amorphous HfO2 on amorphous SiO2, O atom (bonded to 1 Si at 1.62 Å and 1 Hf at 1.98 Å with an angle of 130°; 2.4 Å from the defect's centre; 1.5 Å into the amorphous SiO2 from the interface) at interstitial H (charge -1; 1.5 Å into the amorphous SiO2 from the interface) in a stack by r2SCAN ΔSCF on HSE06 geometries (remark: atoms' shifts narrowly missed their lab check; one small model of the interface; includes this model's interface dipole) → core-level O 1s binding-energy shift (relative to the mean line inside the amorphous HfO2 without the defect) -0.31 eV
HfO₂/SiO₂ on strained Si₀.₇₅Ge₀.₂₅(001) lattice-matched in plane to Si, O atom (bonded to 2 Si at 1.62 Å with an angle of 147°; 3.4 Å from the defect's centre; 2.5 Å into the amorphous SiO2 from the Si0.75Ge0.25/SiO2 interface at the channel's upper face) at a Si dangling bond (backed by one Ge, one O and one Si) with added CH3 (charge 0; 0.2 Å into the amorphous SiO2 from the Si0.75Ge0.25/SiO2 interface at the channel's upper face) in a stack by HSE06 ΔSCF (remark: atoms' shifts narrowly missed their lab check; one small model of the interface; the alloy is an ordered stand-in) → core-level O 1s binding-energy shift (relative to the same atom without the defect) 0.00 eV
amorphous oxide with a metal composition of In:Ga:Zn = 1:1:2, O atom (neighbours Zn at 1.92 Å (which has 3 O), Ga at 1.93 Å (4 O), Zn at 2.11 Å (5 O), In at 2.17 Å (6 O); 2.55 Å from the defect) at an O vacancy holding one H (charge -1; as H on metal; the missing O was bonded to 1 In, 1 Ga and 2 Zn; nearest metals In at 1.7 Å, Zn at 2.1 Å, Zn at 2.2 Å, Ga at 2.6 Å and Ga at 3.5 Å) by LAK ΔSCF on r2SCAN geometries (remark: not checked against measurements; a learned potential made the glass; metals trap two of the electrons, and in HSE06 such forms are almost never as stable as charge +1; without the cell's charged background, about 0.2 eV higher per unit of positive charge) → core-level O 1s binding-energy shift (relative to its element's mean in the defect-free film) -0.24 eV
clean MgO(100) slab, O atom (bonded to C; accepting an H bond from O) of intact adsorbed hexafluoroacetylacetone (enol), θ = 0.71 nm⁻² by HSE06 ΔSCF on r2SCAN+rVV10 geometries (remark: not checked against measurements; at best metastable, as a reacted form is lower; a bond of the surface opens) → core-level O 1s binding-energy shift (relative to O bonded to C in gaseous Hhfac) -3.35 eV
amorphous oxide with a metal composition of In:Ga:Zn = 2:1:3, O atom (neighbours Zn at 1.94 Å (which has 4 O), Zn at 1.97 Å (4 O), In at 2.08 Å (5 O), Zn at 2.47 Å (5 O); 3.86 Å from the defect) at an O vacancy (charge +2; the missing O was bonded to 1 In and 3 Zn; nearest metals Zn at 1.9 Å, Zn at 2.1 Å, In at 2.5 Å, Zn at 2.6 Å and Zn at 3.1 Å) by r2SCAN ΔSCF (remark: not checked against measurements; a learned potential made the glass; without the cell's charged background, about 0.2 eV higher per unit of positive charge) → core-level O 1s binding-energy shift (relative to its element's mean in the defect-free film) -0.58 eV
monoclinic hafnium dioxide (space group P2₁/c), La_Hf-Cuᵢ associate, charge 0, atom: O with 1 Cu at 1.96 Å, 2 Hf at 2.11 to 2.12 Å and 1 La at 2.44 Å, 2.0 Å from the defect by r2SCAN ΔSCF (remark: such values missed their lab check) → core-level O 1s binding-energy shift (relative to the same site in the perfect crystal) 0.05 eV, core-level O 1s binding-energy shift (relative to the mean over O's sites in the perfect crystal) -0.20 eV, initial-state part of the O 1s shift (relative to the same site in the perfect crystal) 0.30 eV, final-state (screening) part of the O 1s shift (relative to the same site in the perfect crystal) -0.25 eV
amorphous In-Ga-Zn oxide (In:Ga:Zn = 1:3:6), random atom, defect-free by LAK ΔSCF on r2SCAN geometries (remark: not checked against measurements; a learned potential made the glass) → core-level O 1s binding-energy shift (relative to its element's mean in the defect-free film, mean over the 6 sites where it's bonded to 1 In and 3 Zn) -0.36 eV, core-level O 1s binding-energy shift (relative to its element's mean in the defect-free film, mean over the 3 sites where it's bonded to 4 Zn) -0.06 eV, core-level Zn 2p binding-energy shift (relative to its element's mean in the defect-free film, mean over 16 sites) 0.05 eV, core-level Zn 2p binding-energy shift (relative to its element's mean in the defect-free film, lowest of 16 sites) -0.53 eV, core-level Zn 2p binding-energy shift (relative to its element's mean in the defect-free film, highest of 16 sites) 0.63 eV, scatter (1σ) of the core-level Zn 2p binding-energy shift (over 16 sites) 0.33 eV
a-In-Ga-O (cation ratio In:Ga = 1:1), O atom (neighbours Ga at 1.82 Å (which has 4 O), Ga at 2.05 Å (5 O), In at 2.19 Å (5 O); 2.48 Å from the defect) at an O vacancy with one H 3.3 Å away (charge -1; as H on metal; the missing O was bonded to 1 In and 2 Ga; the metals nearest to the vacant site are In at 1.5 Å, Ga at 1.7 Å, Ga at 2.7 Å, Ga at 3.5 Å and In at 3.7 Å) by HSE06 ΔSCF on r2SCAN geometries (remark: not checked against measurements; a learned potential made the glass; metals trap two of the electrons, and in HSE06 such forms are almost never as stable as charge +1; without the cell's charged background, about 0.2 eV higher per unit of positive charge) → core-level O 1s binding-energy shift (relative to its element's mean in the defect-free film) -0.63 eV